DFT results

crystal, symmetry, system, method, result
Hf1 N6 Y5, C2/m, "V_Y⁰ (site 2 of 3), periodic cell with 36 atoms", DFT-HSE06, density of states N(E) averaged over approximately EF ± 0.4 eV 0.003 states/eV per atom
A15 Mo₃Sn, -, "Ta_Sn, substituted fraction x = 1/8", optB88-vdW, density of states N(E) averaged over approximately EF ± 0.4 eV 0.623 states/eV per atom
Pt4 S2 Se5 Te1, P3m1, -, DFT-r2SCAN, density of states N(E) averaged over approximately EF ± 0.4 eV 0.248 states/eV per atom
Ti5Ni3, P4/mmm, -, optB86b-vdW, density of states N(E) averaged over approximately EF ± 0.4 eV 1.094 states/eV per atom
Co1 In5 La1, P4/mmm, "Y_La, substituted fraction x = 1/4", DFT-PBEsol, density of states N(E) averaged over approximately EF ± 0.4 eV 0.462 states/eV per atom
CdI2-type TiTe₂, -, -, DFT-r2SCAN, density of states N(E) averaged over approximately EF ± 0.4 eV 0.461 states/eV per atom
La4 Se3 Sn1, I4/mmm, "Sb_Sn, substituted fraction x = 1/4", DFT-r2SCAN, density of states N(E) averaged over approximately EF ± 0.4 eV 0.497 states/eV per atom
C7 Ge1 Si6 Sn2, R3m, "Ge_C⁰ (site 7 of 7), periodic cell with 48 atoms", vdW-DF2, density of states N(E) averaged over approximately EF ± 0.4 eV 0.098 states/eV per atom
Mo3 Nb1 S4 Se4, P6̄m2, -, optB86b-vdW, density of states N(E) averaged over approximately EF ± 0.4 eV 0.233 states/eV per atom
Nb4 Ru1, P1̄, -, optB88-vdW, density of states N(E) averaged over approximately EF ± 0.4 eV 0.811 states/eV per atom
N3 Sc4 Zn1, P6₃/mmc, "Fe_Zn, dopant: Fe, 16.7%", r²SCAN+rVV10, density of states N(E) averaged over approximately EF ± 0.4 eV 0.344 states/eV per atom; spin polarization P close to the Fermi level -24.73 %; total magnetization of the cell 2.987 μB; highest spin moment of any atom 2.993 μB
Sn1 Ti3, Pm3̄m, -, DFT-HSE06, density of states N(E) averaged over approximately EF ± 0.4 eV 0.884 states/eV per atom